First-principles data

Q: What does HSE give for InK2SbI6 (R3, #146)?
A: The computed band gap is 1.37 eV.